Formula	Space group	System	Functional	Remark	Result
Co	Fm$\bar{3}$m	Br interstitial defect (Br$_{i}$), ferromagnetic, HBr and H$_2$ partial pressures of 1 bar each, assuming no compound formation	PBEsol on rescaled RPBE geometries	not checked against measurements; the small cell strains the interstitial, raising its energy	log10 of the bromine solubility (atoms per host atom) at 100 °C -89.4; log10 of the bromine solubility (atoms per host atom) at 400 °C -51.4; log10 of the bromine solubility (atoms per host atom) at 800 °C -33.6
bare β-Ga2O3(010)	-	Cl atom (in Cl2Si; bonded to Si; one of 2 alike) of reacted SiCl4 (split into Cl2Si (on O) and 2 × Cl (on Ga)), coverage 0.73 per nm²	PBEsol ΔSCF on r2SCAN+rVV10 geometries	its lab check passed, but had no case like this; the surface is metastable, as it has a lower form; other products may be lower	Cl 2p3/2 core-level binding energy (CLBE, from the surface's pre-adsorption vacuum level, aligned to one measured peak) 205.58 eV
CoAl	Pm-3m	under a constant hydrostatic pressure of 4 GPa, in tension along [100], other stresses relaxed, stress and strain counted from the hydrostatic state	DFT (r2SCAN)	run without spin, though a magnetic state lies lower at the highest stress; past the first instability in r2SCAN	minimum Co–Co distance at maximum stress among atoms that are neighbors in the unstrained crystal 2.47 Å; max. Co-Co interatomic distance at max. stress (zero-strain neighbor list) 4.62 Å; minimum Al–Al distance at maximum stress among atoms that are neighbors in the unstrained crystal 2.47 Å; max. Al-Al interatomic distance at max. stress (zero-strain neighbor list) 4.62 Å; smallest cobalt–aluminum separation at maximum stress between atoms that were neighbours at zero strain 2.9 Å; longest Co-Al distance at maximum stress among pairs that are neighbours in the undeformed lattice 2.90 Å
fluorinated anatase TiO2(101), with 5.2 terminal F and 5.2 bridging F per nm²	-	recoil ejection of F from the surface, PKA: outermost F with 1 F–Ti bond to the surface, E$_{PKA}$ = 6.392 eV, direction: outward normal, cell: 1.16 nm², temperature: 0 K, one trajectory	r2SCAN molecular dynamics	-	instantaneous restoring force experienced by F at time 7.02 fs 4.10 eV/Å; instantaneous restoring force experienced by F at time 15.72 fs 3.04 eV/Å; instantaneous restoring force experienced by F at time 27.25 fs 1.72 eV/Å; instantaneous restoring force experienced by F at time 39.7 fs 0.81 eV/Å; instantaneous restoring force experienced by F at time 57.43 fs 0.27 eV/Å